alpha-quartz SiO2 (space group P3221), Hf on the Si site complexed with an O vacancy defect (Hf_{Si}–Vac_{O}), charge -1, spin 1/2, about C1 symmetry, nucleus: O with 2 Si at 1.59 to 1.68 Å, 3.87 Å from the atom with the most spin; hybrid DFT (HSE06) (remark: a lower, rearranged state exists); p-projected spin magnetization within the atom's PAW sphere 0.009 electrons
H-terminated Si(001)-(2×1) under +1.5% biaxial strain, reaction PH3(g) + H* → PH2* + H2(g) (exchange with a surface group; the two bonds swap partners) at a surface Si atom, periodic surface cell, 2.44 nm²; r2SCAN+rVV10; P-Si bond length of the newly formed bond in the product 2.27 angstrom
baddeleyite-type HfO2, Ta interstitial (Ta_{i}), charge +2, spin 1/2, about C1 symmetry, nucleus: O with 1 Ta at 2.12 Å and 4 Hf at 2.13 to 2.44 Å, 2.12 Å from the atom with the most spin; hybrid DFT (HSE06) (remark: the sign means little, as η is near 1); CQ(¹⁷O) 2.02 MHz; asymmetry parameter of the electric-field-gradient (EFG) tensor 1
t-ZrO2, B on the O site (B_{O}), using elemental reference phases for the atomic chemical potentials; hybrid DFT (HSE06) (remark: not checked against measurements); energy of formation for net charge -3 with the electron chemical potential at the VBM 21.77 eV
F_O defect in a-Ga-Zn-O (Ga/Zn = 5/1), for EF at the conduction band minimum and ½F2 and ½O2 reservoirs, at the oxygen site formerly bound to gallium at 1.83, 1.84 and 1.92 Å; HSE06 (relaxed in HSE06) (remark: a learned potential made the glass; not checked against measurements; one site in one model); ΔEf (charge +1) 1.04 eV
CoSi2, type A step (close-packed edge, {100}-type riser) between (111) terraces, fluorite-type, no reconstruction, one-trilayer-high step from the (112) vicinal surface, 8.7 Å wide terraces with full Si-Co-Si termination, edge termination ranked third in stability by PBEsol at the midpoint of the chemical potential range, minimum coordination number 4 (on Co), Si-deficient by 1 atom per period with respect to the crystal and its terraces; r2SCAN+rVV10 on rescaled PBEsol geometries (remark: this method missed its lab check); step energy per repeat unit at the midpoint of the pure-element chemical potential limits 1562 meV; step energy per unit length at chemical potentials midway between the pure-element limits 416.3 meV/Å; cobalt-rich step-edge formation energy per repeat (μ_Co at its pure-element value) 1238 meV; silicon-rich step-edge formation energy per repeat (μ_Si at its pure-element value) 1886 meV
elementary step SiHN(C(CH3)(NCH3))(CH3)* → SiH* + Me-amd* on the (10-11) surface of ruthenium, Me-amd: N,N'-dimethylacetamidinate; rev-vdW-DF2 (remark: not checked against measurements); reaction energy for separately adsorbed reactants and products -0.57 eV
HfSiO4 (space group I41/amd), N on the O site (N_{O}), charge state +2, total spin 1/2, approximate point group C1; DD-PBE0 on HSE06 geometries (remark: a lower, rearranged state exists); integrated spin density summed over all Hf sites 0.00 electrons; integrated spin density summed over all N sites 0.81 electrons; integrated spin density summed over all O sites 0.18 electrons; integrated spin density summed over all Si sites 0.01 electrons
clean C54-TiSi2(001), surface Ti atom (bonded to 7 Si, and to F of the adsorbate; level with the adsorbate-free surface's top heavy atom) beside intact adsorbed SiF4, adsorption density 0.64 nm⁻²; RPBE ΔSCF on r2SCAN+rVV10 geometries (remark: its lab check passed, but had no case like this; the thin slab distorts; the surface is metastable, as it has a lower form; a bond of the surface opens); ΔEB(Ti 2p3/2) relative to the substrate line 0.72 eV
Sn-doped tetragonal ZrO2 (P42/nmc) with 6.25% of the cation sites substituted, fully relaxed Zr30Sn2O64 supercell, one special quasi-random structure; r2SCAN+rVV10 (remark: not checked against measurements); average high-frequency dielectric constant ε∞ 5.06
Ag (space group Fm-3m), suspended (100)-oriented film, 1.23 nm in thickness,, 6-layer slab; RPBE on rescaled r2SCAN geometries (remark: this method missed its lab check on elements' work functions); work function 4.04 eV
N-doped GaAs (F-43m, 6.25% of As sites substituted, 1.4×10²¹ cm⁻³), non-SOC calculation, ordered array of neutral impurities, host at its undoped r2SCAN lattice constants; HSE06 on r2SCAN geometries (remark: not checked against measurements); EV(doped) − EV(undoped) with the host cores aligned -0.077 eV; valence-band-edge spectral weight after doping 90 %; projection of the VBM state onto N 2.5 %; CBM shift upon doping, with host-core alignment -0.751 eV; retained spectral weight at the conduction band minimum (CBM) 74 %; nitrogen character of the conduction band edge 6.3 %